Computed values

1. BAs:Te (F-43m, [Te] = 2.3×10²¹ cm⁻³, 6.25% of the As sublattice), periodically doped with neutral impurities, r2SCAN cell parameters from before doping, excluding SOC: HSE06 on r2SCAN geometries (remark: not checked against measurements) rms electron–defect scattering matrix element of the dopant multiplied by supercell volume Ω, for q = 1.31 Å⁻¹ at 0.22 eV from the conduction band edge 10 eV Å³
2. wurtzite ZnO (P63mc), P on O's site, net spin 0 μB at charge +5 and 1 μB at charge +4, in a metastable form at charge +5: HISS (remark: it has rearranged away from the named sites; the same atoms are lower as another defect; one charge is never the lowest (negative U); an unsure charge correction; this method missed its lab check) (+5/+4) level relative to the valence band maximum 2.05 eV, (+5/+4) level's depth below the conduction band minimum 1.41 eV
3. GaAs (gallium monoarsenide), point defect Zr(Ga), M_tot = 0 μ_B at q = +1, M_tot = 1 μ_B at q = 0: HSE06 + one-dimensional multiphonon theory (remark: other routes probably dominate; depends on where the coupling is taken; such values missed their lab check badly, and real capture can be far faster) electron capture cross section by direct multiphonon emission at 300 K for the defect in charge state +1 1.9e-22 cm², electron capture cross section by direct multiphonon emission at 150 K for the defect in charge state +1 4.7e-23 cm², electron capture cross section by direct multiphonon emission at 450 K for the defect in charge state +1 4.5e-22 cm², electron trapping coefficient at 300 K via direct multiphonon emission, trap charge state +1 prior to capture 9.2e-15 cm³/s, thermal activation energy of σn near 300 K, electron capture at q = +1 0.06 eV
4. ferroelectric Pca2_1 Hf0.5Zr0.5O2(001) film sandwiched between W(110) electrodes under short-circuit conditions, 8 cation planes thick, ordered alloy, bcc W strained to fit the film, abrupt single-domain model, polarization counted from cubic fluorite, with Zr in place of all the outermost cations at its top interface, at the top electrode: r2SCAN+rVV10 (remark: this method missed its lab check; includes any change in the interface's bonding) n-type Schottky barrier for P away from the electrode relative to P toward it -0.51 eV, effective screening length λ -0.038 Å